First-principles data

Calculations on the gas-phase electron-impact dissociative ionization e + MnOF₂ → MnF₂⁺ + O + 2e with B2GP-PLYP-D3(BJ)//ωB97X-D3(BJ) (remark: not checked against measurements; spin-contaminated) yield a 0 K thermochemical threshold energy of 12.99 eV.
Calculations on the aqueous half-reaction [SbOF2(OH)3]²⁻ + 2 H⁺ + 2 e⁻ ⇌ [SbF2(OH)3]²⁻ + H2O with DLPNO-CCSD(T)/CBS//B3LYP-D4 plus ωB97M-V/SMD solvation with no outer waters (remark: the same calculation in ωB97M-V/SMD missed its lab check; the method's mean absolute error on like measurements is 0.29 V) yield an E°_red (vs. SHE) of 0.32 V.
With r2SCAN, we obtain for a Ga atom (bonded to 4 O; 2.72 Å from the defect) at interstitial H (charge -1; as H on metal; nearest metals In at 1.8 Å, Ga at 2.7 Å, Zn at 2.9 Å, Ga at 2.9 Å and In at 2.9 Å) in amorphous InGaZnO₄ generated with a cooling rate of 3 K/ps (remark: such values missed their lab check; a learned potential made the glass; usually not the lowest form at this charge; includes a lasting rearrangement of the glass) a C_Q(⁷¹Ga) of 31.3 MHz and a quadrupolar asymmetry of 0.12.
With RPBE on r2SCAN geometries, we obtain for shear displacement of 1/2[1-11] across the (110) slip plane in CuZn in No. 221 (remark: not checked against measurements) a γus (normal relaxation only) of 343 mJ/m² and a GSFE at full slip (normal relaxation only) of 83.9 mJ/m².
Calculations on a Zn atom (neighbours O at 1.89, 1.90, 2.02 and 2.02 Å; nearest metal Ga at 2.88 Å; 2.48 Å from the defect) at interstitial H (charge +1; as a hydroxyl; nearest metals Zn at 2.5 Å, Zn at 2.5 Å, In at 2.7 Å, Zn at 2.7 Å and In at 3.0 Å) in amorphous In-Ga-Zn-O (In:Ga:Zn = 2:1:3) with LAK on r2SCAN geometries (remark: such values missed their lab check; a learned potential made the glass) yield a ⁶⁷Zn quadrupole coupling constant (C_Q) of -24.1 MHz and a quadrupolar asymmetry of 0.29.
Calculations on B on C's site at the coherent twin boundary on (111) in C in Fd-3m (charge -1) with r2SCAN (remark: not checked against measurements) yield a segregation energy at the site closest to the fault plane (negative = bound) of -0.073 eV.
Calculations on the N_i–S_Cu defect pair in Cu in No. 225 (108-site cell, d_pair = 3.97 Å, 1 host neighbor in common, CN(N–Cu) = 6) with r2SCAN yield an excess relaxation volume of the pair over the two separated defects combined of -0.3 Å^3, a largest displacement among the host lattice atoms of 0.15 angstrom, a N Bader charge of -1.20 e, a shortest nitrogen-copper distance of 1.91 angstrom, a S Bader charge of -0.75 e and a shortest sulfur-copper distance of 2.47 angstrom.
With RPBE//rev-vdW-DF2, we obtain for the decomposition of adsorbed Mo(HBr)(NH₂)Br₂ to adsorbed Mo(NH₂)Br₂ and HBr over the Mo/N-terminated (001) surface of β-Mo₂N (remark: this method puts whole depositions too far uphill) a reaction energy relative to isolated adsorbed species, without coadsorbate interactions of 0.08 eV.
With ωB97M-V/SMD//B3LYP-D4, we obtain for the aqueous reaction Si(CH3)2(OCH3)(CH2OC(O)(C(CH3)(=CH2))) + H2O → Si(OH)(CH3)2(CH2OC(O)(C(CH3)(=CH2))) + CH3OH (undissociated solutes at 1 mol L⁻¹ in pure water, no explicit solvent molecules) (remark: checked against only a few measurements) a G(products) − G(reactants) at 25 °C of -11.1 kJ mol⁻¹ and an electronic energy change of the reaction of -2.1 kJ mol⁻¹.
With ωB97M-V//ωB97X-D3(BJ), we obtain for the electron-induced cleavage of a free Mo(CF₃)F₅ molecule into neutral MoF₅, the CF₃⁺ fragment ion and 2 outgoing electrons (remark: not checked against measurements) a 0 K thermochemical threshold energy of 9.74 eV.
Calculations on CH₃CH(CH₃)O group transfer from adsorbed Al(CH₃CH(CH₃)O)(CH₃) to the Al-terminated Al₃Ti(110) surface leaving adsorbed Al(CH₃) with harmonic transition-state theory on optB88-vdW//rev-vdW-DF2 (remark: the same calculation in rev-vdW-DF2 missed its lab check on barriers; the saddle has no imaginary mode on a rigid slab) yield a log10 of the rate constant of the forward reaction in s⁻¹ at 200 °C of 6.7, a log10 of the rate constant of the forward reaction in s⁻¹ at 300 °C of 7.7, a log10 of the rate constant of the forward reaction in s⁻¹ at 400 °C of 8.4 and a log10 kb (s⁻¹ per site, unit coverages) at 300 °C of 10.5.
Calculations on the formation of the RuBr₃⁺/O⁻ ion pair in electron collisions with free RuOBr₃ molecules with r2SCAN-D4//ωB97X-D3(BJ) (remark: not checked against measurements; a ground state's spin is unsure) yield a 0 K thermochemical threshold energy of 11.95 eV.
With ωB97M-V/SMD//B3LYP-D4, we obtain for the first intermediate in the aqueous cleavage of the Si-O bond of Si(OH)3-OSn(OH)3 (a cluster model of a silicate of Sn) by F⁻ (3 further explicit waters, etchant at 1 mol/L, associative path; at this point: adduct) a Wiberg bond index of the Si–O bond to the leaving group of 0.64, a charge of the central Si in Knizia's intrinsic atomic orbital scheme of 1.90 e, a partial charge on the leaving oxygen from intrinsic atomic orbital analysis of -1.08 e and a Wiberg bond order of the new Si–F bond of 0.46.
With r2SCAN, we obtain for shear displacement of 1/6[11-2] across the (111) slip plane in TiAl in No. 123 (2% biaxial compressive strain in the plane) (remark: not checked against measurements) a theoretical shear strength from the maximum slope of the γ-surface slip path, with relaxation only perpendicular to the slip plane of 4.84 GPa.
With PBEsol, we obtain for the band of the twist of NH2 bonded to Hf and Si (mixed with the wag of NH2 bonded to Hf and Si; the higher in wavenumber of 2 such; one mode per cell) at the reacting site after the step N-HfCl3* + NH3 → N-HfCl2(NH2)* + HCl (earlier: HfCl4 binds at N-H and loses Cl as HCl) on β-Si₃N₄(0001) with surface densities of 6.0 nm⁻² for NH₂ and 6.0 nm⁻² for NH (1.5 nm² per periodic cell) (remark: not checked against measurements; the product may have lower forms) a surface-normal component of the infrared intensity per cell of 22 km/mol.
With transition-state theory on r2SCAN+rVV10, we obtain for the reaction Si-O + H2O → Si-OH + H-O of one molecule with one Si-O bond in amorphous-phase Zn₂SiO₄ (at a 1.66 Å scissile bond chosen as representative, where the attacked silicon has 4 O ligands and the leaving oxygen binds 2 Si and 1 Zn at 120° and 121° to the bond) (remark: not checked against measurements; a learned potential made the glass; other bonds change too; the search is unsure in glasses with a metal; the highest of 2 saddles; includes the molecule's move from another atom, where it may react more easily; rough, as the saddle's unstable mode wasn't resolved; no tunnelling or back reaction) a log10 rate coefficient (s⁻¹, molecule already at the bond, 400 °C) of 0.8 and a log10 rate coefficient (s⁻¹, molecule already at the bond, 900 °C) of 5.8.
With r2SCAN+rVV10 + transition-state theory with a kT/h prefactor, we obtain for an O vacancy near the a-Al₂O₃/monolayer-WSe₂ interface (1.7 Å into the amorphous Al2O3 from interface 1, total charge +1, reaction: H in the O vacancy → the vacancy + H on a nearby anion) (remark: one path at one site in one model; may include a change elsewhere in the stack; not checked against measurements) a lg(kf/s⁻¹), ZPE-corrected, at 125 °C of -5.3, a lg(kf/s⁻¹), ZPE-corrected, at 400 °C of 2.4, a common logarithm of the zero-point-corrected back-reaction rate in s⁻¹ at 125 °C of 2.0 and a common logarithm of the zero-point-corrected back-reaction rate in s⁻¹ at 400 °C of 6.7.
Calculations on an O atom (of a hydroxyl; neighbours Zn at 2.04 Å (which has 5 O), Zn at 2.05 Å (4 O), In at 2.14 Å (5 O); H at 0.991 Å; 0.99 Å from the defect) at interstitial H (charge +1; as a hydroxyl; nearest metals In at 2.5 Å, Zn at 2.5 Å, Zn at 2.5 Å, Zn at 2.7 Å and In at 2.8 Å) in amorphous In-Ga-Zn-O (In:Ga:Zn = 1:1:4) with r2SCAN (remark: not checked against measurements; a learned potential made the glass; includes a lasting rearrangement of the glass; without the cell's charged background, about 0.2 eV higher per unit of positive charge; with the core hole its sign may differ) yield an initial-state O 1s core-level shift (CLS) from the mean O binding energy in the defect-free film of 0.73 eV and an initial-state ΔBE(O 1s) vs. the same atom without the defect of 1.14 eV.
With r2SCAN+rVV10, we obtain for a 5-layer stack of WS2 in AbA CaC AbA BaB AbA stacking (stacking listed bottom to top, anions in uppercase) (remark: not checked against measurements) an interlayer binding energy per van der Waals gap of 22.52 meV/Å^2, a dipole potential step (upper vacuum relative to lower vacuum) of -1.0 mV and a 2D electric polarization along the upward surface normal of -0.009 pC/m.
With ωB97M-V//ωB97X-D3(BJ), we obtain for GeCl⁻ formation through loss of neutral OH in DEA to gaseous GeCl(OH) (remark: not checked against measurements) a 0 K thermochemical threshold energy of 3.22 eV.
With r2SCAN-D4//ωB97X-D3(BJ), we obtain for gaseous FeI (name: iron monoiodide) (remark: not checked against measurements; a ground state's spin is unsure; probably a little low, as the bonds to iodine come out too short) an EA (vertical) of 1.79 eV.
Calculations on the removal of one surface atom as Ir(g) on clean Ir(111) surface after uptake of 5.2 I atoms/nm² (0.76 nm² slab cell) with r2SCAN+rVV10 (remark: not checked against measurements; an upper bound) yield a removal energy at the easiest site found, with any ligands taken from the surface of 8.55 eV.
With transition-state theory on r2SCAN+rVV10, we obtain for the reaction AlMe2(OiPr) → AlMe(OiPr)* + Me* (AlMe2(OiPr) = isopropoxodimethylaluminium) at a full inhibitor layer of aniline (bound by aniline → C6H6N* + ½ H2; 1.9 per nm²), less one molecule per cell, on bare Ru(0001) (1.57 nm² cell, gas at 10 Pa) (remark: not checked against measurements; from a constrained structure, not a true saddle; the product can fall back, so it assumes a further step that takes 1 s; with estimated vibrations) a log10 of the net turnover frequency in s⁻¹ at 150 °C, neglecting competing reactions of 2.0, a log10 of the net turnover frequency in s⁻¹ at 250 °C, neglecting competing reactions of 1.6 and a log10 of the net turnover frequency in s⁻¹ at 350 °C, neglecting competing reactions of 1.3.
With HSE06 on r2SCAN geometries, we obtain for an O atom (bonded to 1 In, 1 Ga and 1 Zn; 2.98 Å from the defect) at an O vacancy holding one H (charge -1; as H on metal; the missing O was bonded to 2 In and 1 Ga; nearest metals In at 1.4 Å, In at 1.8 Å, Ga at 2.3 Å, Zn at 3.4 Å and Zn at 3.4 Å) in amorphous In-Ga-Zn oxide (In:Ga:Zn = 1:3:2) (remark: such values missed their lab check; a learned potential made the glass; metals trap two of the electrons, and in HSE06 such forms are almost never as stable as charge +1) an oxygen-17 quadrupolar coupling C_Q of -4.81 MHz.